## TaNiCo4 (space group F-43m, #216)
PBEsol+DMFT results
largest screened d-shell local moment in the paramagnetic phase: 0.485 μ_B
max. d-shell μ_inst: 1.507 μ_B
quasiparticle mass renormalization: 1.829

## VWO2 (space group R-3m, #166)
PBEsol+DMFT results
largest screened d-shell local moment in the paramagnetic phase: 0.677 μ_B
max. d-shell μ_inst: 1.846 μ_B
quasiparticle mass renormalization: 1.665

## HfV3P2 (space group I4mm, #107)
PBEsol+DMFT results
largest screened d-shell local moment in the paramagnetic phase: 0.540 μ_B
max. d-shell μ_inst: 1.967 μ_B
quasiparticle mass renormalization: 1.315

## Fe2Ni2Al (space group R-3m)
PBEsol+DMFT results
largest screened d-shell local moment in the paramagnetic phase: 2.202 μ_B
max. d-shell μ_inst: 2.531 μ_B

## ScRhZn4 (space group F-43m, #216)
PBEsol+DMFT results
largest screened d-shell local moment in the paramagnetic phase: 0.008 μ_B
max. d-shell μ_inst: 1.112 μ_B

## Mg2NiO3 (space group Immm, #71), -1.5% uniaxial strain along [100], other dimensions held
PBEsol+DMFT results
largest screened d-shell local moment in the paramagnetic phase: 1.879 μ_B
max. d-shell μ_inst: 1.909 μ_B

## SrNiAgSi2 (space group F222, #22)
PBEsol+DMFT results
largest screened d-shell local moment in the paramagnetic phase: 0.112 μ_B
max. d-shell μ_inst: 0.982 μ_B
quasiparticle mass renormalization: 1.217

## Li3NbS3Te (space group R3m, #160), -2% biaxial strain in the (0001) plane
PBEsol+DMFT results
largest screened d-shell local moment in the paramagnetic phase: 0.000 μ_B
max. d-shell μ_inst: 1.669 μ_B